Calculated properties

DFT (r2SCAN) gives monoclinic Ti4N4SO (#8) (remark: doubtful: the cell and its end members may not have kept one structure) an energy of mixing ΔE_mix (reference states: Ti2N2O and Ti2N2S, both in space group Cmc21) of 1.199 meV/atom.